With GGA-PBEsol, we obtain for IrRh₂Co₂Ni₃ [Fmmm] a magnetic moment of 0.8 μ_B/atom.
With PBEsol+SOC, we obtain for MgNi₈ [I4/mmm] a magnetic moment of 0.4 μ_B/atom.
With rVV10, we obtain for ReW₃S₇Te [P3m1] a magnetic moment of 0.0 μ_B/atom.
Calculations on MnAu6Ag2 [C2/m] (-1.2% biaxial strain in the (100) plane) with GGA-PBEsol yield a magnetic moment of 0.5 μ_B/atom.
With TASK, we obtain for TiVFeCo [F-43m] (+1.6% biaxial strain in the (001) plane) (remark: doubtful) a magnetic moment of 0.2 μ_B/atom.
With r²SCAN, we obtain for TiMnSe₄ [C2/m] a magnetic moment of 0.5 μ_B/atom.
Calculations on Cs₂CaV₂O₇ [I4/mmm] with r²SCAN yield a magnetic moment of 0.0 μ_B/atom.
Calculations on FeCoB₂ [P1] with r²SCAN (remark: doubtful) yield a magnetic moment of 0.3 μ_B/atom.
Calculations on Rb₂MnI₆ [Fm3̄m] with optB86b-vdW yield a magnetic moment of 0.3 μ_B/atom.
With vdW-DF-cx, we obtain for Mn₂Fe₃In₄ [P3̄m1] (external pressure of 12 GPa) a magnetic moment of 1.4 μ_B/atom.
Calculations on Cr₃GaHfSe₈ [R3m] (ferromagnetic alignment) with HSE yield a magnetic moment of 0.7 μ_B/atom.
With LDA (VWN), we obtain for Fe5CoGa2 [Pbam] a magnetic moment of 1.6 μ_B/atom.